low-density a-InGaZnO$_4$ (ρ = 5.53 g/cm³), interstitial H (charge 0; as H on metal; nearest metals Zn at 1.8 Å, Zn at 1.8 Å, Zn at 2.8 Å, Ga at 3.1 Å and Ga at 3.1 Å)
functional: hybrid DFT (HSE06)
remark: not checked against measurements; a learned potential made the glass; the structure isn't a minimum in HSE06
energy gained per defect on disproportionation into the two neighbouring charge states, positive if this form is never stable, hydride only at -1: 2.07 eV

diamond(100)-(2×1), with one H on each dimer atom, after replacing 7.9 H per nm² by Br, removal of one surface atom as CBr(g), 1.01 nm² cell
functional: HSE06//r2SCAN+rVV10
remark: not checked against measurements; an upper bound
removal energy of the most easily removed site found, with surface species providing any ligands: 9.11 eV

cubic ordered Mg$_{0.25}$Zn$_{0.75}$Se (space group P$\bar{4}$3m), In on the Mg site (In$_{\mathrm{Mg}}$), alloy with an ordered atomic arrangement
functional: DD-RSH-CAM
remark: a lower state may be missing; a charge may not be stable; a further charge may be stable; this method missed its lab check
most positive stable charge: 1 e
q$_{min}$ (lowest stable charge state): -1 e

α-AlF$_3$ (01$\bar{1}$2) surface with one additional AlF$_3$ unit on it, ligand transfer F* + SOCl2 → Cl* + SOFCl, which hands Cl to the added Al atom (originally bonded to 5 F), surface unit cell of 1.92 nm²
functional: rev-vdW-DF2//r2SCAN+rVV10
remark: not checked against measurements
adsorption energy of the reactant in the initial state, negative when bound: -1.24 eV
E$_{rxn}$, isolated reactants to isolated products: 0.54 eV
reaction energy to the adsorbed products, referenced to the separated reactants, excluding desorption: -0.65 eV
product desorption energy: 1.19 eV
E$_{rxn}$ for the most stable form of the surface found, isolated reactants to isolated products: 0.33 eV

Mg in bcc Mo (at the Σ7 (321)[$\bar{1}$11] STGB), substitutional at Mo site, 2.69 solute atoms/nm²
functional: DFT (r2SCAN)
closest Mg-Mo approach: 2.76 angstrom
Bader-analysis charge state of the magnesium solute (negative = electrons gained): 1.56 e
additional expansion perpendicular to the boundary plane vs. the clean boundary: 0.04 angstrom

orthorhombic molybdenum mononitride (space group Pnma), Sc diffusion via vacancies, substituting for Mo, with an Mo vacancy partner, cell setting b < c < a
functional: PBEsol on r2SCAN geometries
remark: the same calculation in r2SCAN missed its lab check; the perfect host can distort, which makes this less sure; a structure wasn't relaxed in its final electronic state
E$_a$ for diffusion at constant c$_v$: 2.85 eV

Mn on the Ni site at the (011) twin boundary in MnP-type NiSi, segregant areal density 1.51 nm^-2
functional: LDA + Landauer transport
remark: the same calculation in r2SCAN missed its lab check on pure metals' clean boundaries; what a magnetic solute adds depends strongly on the functional; the functionals differ on the solute's moment; may not be converged; its magnetic state is unsure
increase in resistance-area product over the clean boundary: 0.14 fΩ m²
area-specific resistance: 1.91 fΩ m²
mean probability of electron backscattering at the interface: 52.2 %
Landauer conductance divided by cross-sectional area: 0.2733 ×10¹⁵ S/m²

cleavage of the Si–Ge bond by aqueous F⁻ in the SiH$_2$(GeH$_3$)-GeH$_3$ cluster model of SiGe, extra explicit waters: 6, etchant: 1 M, mechanism: associative
functional: PBE0-D3(BJ)/SMD//B3LYP-D4
remark: this method missed its lab check; ωB97M-V's barriers for Ge and SiGe are far above those from measured etch rates
largest free energy barrier at 25 °C measured from the reactants or any preceding minimum: 84.8 kJ mol⁻¹
log10 of the pseudo-first-order Eyring rate constant per bond in s⁻¹ at 25 °C and 1 mol/L etchant: -2.1

N on O's site near the interface of amorphous SiO2 on amorphous InGaZnO4, 0.8 Å into the amorphous InGaZnO4 from interface 1, at a site bonded to 1 Ga + 1 In + 1 Si
functional: hybrid DFT (HSE06)
remark: one site in one model; the glass itself may hold the carrier; includes a wider rearrangement of the stack; not converged with the cell's size; an unsure charge correction; this method missed its lab check
(+5/-1) charge transition level above the a-InGaZnO$_4$ VBM: 2.24 eV
E$_c$ − E(+5/-1), amorphous InGaZnO$_4$: 0.39 eV
(+5/-1) charge transition level above the a-SiO$_2$ VBM: 2.61 eV
E$_c$ − E(+5/-1), amorphous SiO$_2$: 4.86 eV

hydroxylated monoclinic HfO2(-111), with 2.3 terminal OH and 2.3 bridging OH per nm², Ta atom (in C12H29N3Ta; bonded to 3 N, and to 2 O of the surface) of the adsorbed product of the step O-H* + Ta(NtBu)(NEt2)3 → O-Ta(NtBu)(NEt2)2* + HNEt2, coverage 0.76 per nm²
functional: PBEsol ΔSCF on r2SCAN+rVV10 geometries
remark: not checked against measurements; the product may have lower forms; less sure for a transition metal in a compound
core-level Ta 4f7/2 binding-energy shift (relative to Ta bonded to 4 N in gaseous Ta(NtBu)(NEt2)3): 1.11 eV

(101) surface of α-cristobalite SiO$_2$ with 4.9 Q³ silanols/nm², band of the bend of OH bonded to Hf and O (mixed with the torsion of OH bonded to Si; bend of OH bonded to Hf and Si; the lower in wavenumber of 2 such; 2 modes per cell) at the reacting site after the step O-HfCl3* + H2O2 → O-HfCl2(OOH)* + HCl (earlier: HfCl4 binds at O-H and loses Cl as HCl), 1.6 nm² supercell
functional: HSE06-D3(BJ)
remark: such values missed their lab check in r2SCAN+rVV10; the product may have lower forms; less sure, as it couples to atoms that were held
intensity-weighted ⟨ν̃_harm⟩: 621 cm-1

amorphous In-Ga-Zn-O (In:Ga:Zn = 1:4:1), O atom (neighbours Ga at 1.83 Å (which has 4 O), Ga at 1.83 Å (4 O), Zn at 1.90 Å (4 O)), defect-free, melt-quenched sample 1, broadened by 1 eV, energy scale aligned to the experimental peak of ZnO
functional: r2SCAN with half a core hole
remark: such values missed their lab check; a learned potential made the glass
oxygen K-edge XAS onset (0.25 Mb cross-section threshold): 533.45 eV
O K-edge absorption centroid position in the 528–548 eV window: 539.19 eV
oxygen K-edge absorption peak energy (1st of 3 peaks): 535.7 eV
O K-edge photoabsorption peak location (no. 2 of 3): 537.7 eV
photon energy at the 3rd of 3 O K-edge absorption maxima: 543.8 eV

interstitial N$_2$ in amorphous Ga-Zn-O (Ga:Zn = 5:1), averaged over void-adjacent sites
functional: HISS + transition-state theory with r2SCAN prefactors
remark: a learned potential made the glass; not checked against measurements; a lower hop is often missed; one hop doesn't show how mobile it is
log10 k for the minimum-barrier hop of N$_2$ to a new site (k in s⁻¹), q = 0, at 100 °C: -12.9
log10 k for the minimum-barrier hop of N$_2$ to a new site (k in s⁻¹), q = 0, at 250 °C: -5.7
log10 k for the minimum-barrier hop of N$_2$ to a new site (k in s⁻¹), q = 0, at 400 °C: -1.7

a Ga dangling bond (backed by two As and one O) near the interface of Al2O3 on cation-terminated In0.5Ga0.5As(001), 0.5 Å into the In0.5Ga0.5As from interface 1, the upper cation-terminated (001) face of In0.5Ga0.5As against Al2O3, total charge 0, reaction: Ga-H → H in one of that atom's back bonds
functional: DFT (r2SCAN)
remark: one path at one site in one model; the bonds that change differ from those named; only H's modes are counted, with one too many at the saddle; not checked against measurements
forward-barrier shift from zero-point motion with hydrogen: -0.060 eV
forward-barrier shift from zero-point motion with deuterium: -0.043 eV
ZPE correction to the reverse activation energy (H): -0.044 eV
ZPE correction to the reverse activation energy (D): -0.031 eV
zero-point energy correction to the reaction energy, with hydrogen: -0.016 eV
ZPE correction to the reaction energy (D): -0.011 eV

zincblende zinc selenide (space group F$\bar{4}$3m), Sn on the Se site (Sn$_{\mathrm{Se}}$), charge state 0, 2 unpaired spins
functional: DFT (r2SCAN)
remark: rough, as its electronic state depends on the k-points; rough, as a distortion around the defect is nearly unstable
k$_{stretch}$(Sn–Zn) for the nearest Zn: 5.6 eV/Å²
Sn–Zn stretching force constant for the 2nd to 3rd nearest Zn atoms: 2.7 eV/Å²
Sn–Zn stretching force constant for the 4th nearest Zn atom: 3.0 eV/Å²

AlHI$_2$_ads → AlHI_ads + I_ads on aluminum-terminated Ni$_2$Al$_3$(10$\bar{1}$1)
functional: rev-vdW-DF2
d$_{TS}$(Al-I), breaking bond: 3.31 angstrom
modulus of the imaginary harmonic frequency of the transition structure on a rigid slab: 51 cm-1
net charge on the adsorbate at the saddle point (Bader partitioning): -1.47 e
ZPE correction to the forward barrier: 0.01 eV

Cu2O (space group Pn-3m), Na on Cu's site next to Zn on Cu's site, charge +1
functional: DFT (r2SCAN)
remark: such values missed their lab check
initial-state chemical shift of the oxygen 1s binding energy for one atom 0.9 Å from the centre of the defect, referenced to the perfect lattice: 0.02 eV
initial-state chemical shift of the oxygen 1s binding energy for one atom 3.2 Å from the centre of the defect, referenced to the perfect lattice: 0.74 eV
initial-state chemical shift of the oxygen 1s binding energy for one atom 3.7 Å from the centre of the defect, referenced to the perfect lattice: -0.54 eV
initial-state chemical shift of the oxygen 1s binding energy for one atom 4.1 Å from the centre of the defect, referenced to the perfect lattice: 0.60 eV
initial-state chemical shift of the oxygen 1s binding energy for one atom 4.2 Å from the centre of the defect, referenced to the perfect lattice: 0.58 eV

amorphous ternary oxide containing indium and zinc in a mole ratio of 5 to 1, O atom (bonded to 4 In; to 3 In without the defect; 2.86 Å from the defect) at interstitial H (charge -1; as H on metal; nearest metals In at 1.8 Å, In at 2.3 Å, In at 2.4 Å, In at 3.6 Å and In at 3.7 Å)
functional: HSE06 on r2SCAN geometries
remark: such values missed their lab check; a learned potential made the glass; usually not the lowest form at this charge; includes a lasting rearrangement of the glass
nuclear quadrupole coupling constant C_Q of ¹⁷O: 2.59 MHz

(001)-oriented polar orthorhombic Hf$_{0.5}$Zr$_{0.5}$O$_2$ (space group Pca2_1) between short-circuited titanium-terminated TiN(111) electrodes, 8 cation planes thick, ordered alloy, rock-salt TiN strained to fit the film, abrupt single-domain model, polarization counted from cubic fluorite, polarized from bottom to top, with one added O atom between cation planes 2 and 3 from the bottom, one per 79 Å², neutral cell
functional: RPBE on r2SCAN+rVV10 geometries
remark: not checked against measurements; the film became distorted at an interface
formation energy of the added O, relative to O$_2$ at 0 K, uncorrected: -2.24 eV

amorphous ternary oxide containing indium and gallium in a mole ratio of 1 to 1, O atom (bonded to 1 In and 2 Ga; 2.79 Å from the defect) at interstitial H (charge -1; as H on metal; nearest metals Ga at 1.5 Å, Ga at 2.6 Å, Ga at 2.9 Å, In at 2.9 Å and Ga at 3.0 Å)
functional: LAK on r2SCAN geometries
remark: such values missed their lab check; a learned potential made the glass; usually not the lowest form at this charge; includes a lasting rearrangement of the glass
nuclear quadrupole coupling constant C_Q of ¹⁷O: 5.40 MHz

wurtzite AlN (space group P63mc), Al on N's site, net spin 2 μB at charge 0 and 1 μB at charge -1
functional: hybrid DFT (HSE06)
remark: such values missed their lab check
full width at half maximum of the emission band at 0 K for electron capture at charge 0: 0.48 eV
0 K emission peak width (FWHM) for capture of a VBM hole by the -1 charge state: 0.49 eV

amorphous In-Ga-Zn-O (In:Ga:Zn = 1:2:1), O atom (bonded to 1 In, 2 Ga and 1 Zn; 2.67 Å from the defect) at an O vacancy holding one H (charge -1; as H on metal; the missing O was bonded to 1 In and 2 Ga; nearest metals Ga at 1.7 Å, Ga at 2.1 Å, Ga at 2.5 Å, In at 3.2 Å and In at 3.4 Å)
functional: DFT (r2SCAN)
remark: not checked against measurements; a learned potential made the glass; metals trap two of the electrons, and in HSE06 such forms are almost never as stable as charge +1; includes a lasting rearrangement of the glass; without the cell's charged background, about 0.2 eV higher per unit of positive charge; with the core hole its sign may differ
initial-state O 1s core-level binding energy shift relative to the O average in the defect-free film: -0.38 eV
initial-state O 1s core-level binding energy shift relative to the same atom in the defect-free structure: -0.11 eV

wurtzite ZnO (space group P63mc), Li on Zn's site next to Li on Zn's site, in its lowest form at each charge
functional: DD-r2SCAN
remark: not checked against measurements
lowest principal value of the force dipole tensor at defect charge q = -1, Fermi level at the top of the valence band (positive when it dilates the crystal): -3.4 eV
elastic dipole P$_{mid}$ (intermediate eigenvalue, positive for outward expansion of the crystal), charge -1, E$_F$ = VBM: -3.2 eV
highest principal component of the elastic dipole tensor, P$_{max}$ (charge state -1, Fermi level at the valence band maximum, positive for expansion of the host): -2.5 eV

cubic copper (space group Fm$\bar{3}$m), interstitial N paired with Co substituting for Cu, 108-site supercell, pair separation 1.79 Å, 4 common host neighbors, N coordinated by 5 Cu
functional: DFT (r2SCAN)
d$_{min}$(N-Cu): 1.93 angstrom